Computed values

Q: What does r²SCAN give for Zn3MgSc2 in #164?
A: The unscreened plasma frequency is 4.80 eV, the Fermi velocity vF (rms) is 5.30 ×10⁵ m/s, the ρ0 × λ is 11.9 ×10⁻¹⁶ Ω m², the ωp,min is 4.67 eV, the largest principal plasma frequency is 5.04 eV and the ρλ product along the best axis is 10.9 ×10⁻¹⁶ Ω m².

Q: What does r²SCAN give for CmCH in #12?
A: The E_form is -0.47 eV per atom.

Task: estimate the r2SCAN+U result for Ca3Co(SeO3)4 in I41/a.
Answer: in-plane electron effective mass m*ab 13 m_0 and c-axis electron effective mass 18 m_0

Task: estimate the r2SCAN+rVV10 result for LaK2P2S7 in #14.
Answer: average Bader volume of K 21.9 Å³, average Bader volume of La 20.9 Å³, average Bader volume of P 10.2 Å³ and average Bader volume of S 31.4 Å³

Task: estimate the r2SCAN+rVV10 result for NpNaCl6 in #12.
Answer: magnitude of the Np spin magnetic moment with spin-orbit coupling 1.98 Bohr magnetons and net spin magnetisation including spin-orbit coupling 1.89 μB per formula unit

Task: estimate the r2SCAN shifted to the HSE06 gap result for ScRb3Si2O7 in #194.
Answer: photon energy hν at the 1 per micron onset of direct absorption 6.22 eV, calculated absorption onset energy minus bandgap 0.74 eV, photon energy hν at the 10 per micron onset of direct absorption 6.46 eV, direct-transition absorption coefficient α(589 nm) 0.00 per μm and ideal PCE at 0.5 μm absorber thickness (direct transitions only) 0.0 %

Q: What does r2SCAN+rVV10 give for C4H10N8O8 in #14?
A: The V/N is 8.7 Å3/atom.

Q: What does r²SCAN give for ZrHf3Sr4O12 in #2?
A: The closest Hf–O contact distance is 2.08 angstrom, the closest Zr–O contact distance is 2.10 angstrom and the closest Sr–O contact distance is 2.52 angstrom.

Task: estimate the r2SCAN+rVV10 result for Na3PaPu3Se8 in R-3m.
Answer: total magnetic moment per atom 1.07 μB/atom

Q: What does r²SCAN give for SnNi4Zr in #216?
A: The unscreened intraband plasma energy is 2.76 eV, the energy of the lowest plasmon mode is 15.27 eV, the solar absorptivity of the opaque material is 39 %, the luminous transmittance of a 10 nm thick film is 15 % and the interband ε2 averaged over 800–2500 nm is 47.

Task: estimate the r²SCAN result for Ca2TiPt3Ge4 in P-4m2.
Answer: magnitude of CQ(Ti) 4.64 MHz and max. NQR freq. (Ti) 0.995 MHz

Task: estimate the r2SCAN+rVV10 result for Ba3Pt2Sb3 in Cmcm.
Answer: E_form -1.09 eV per atom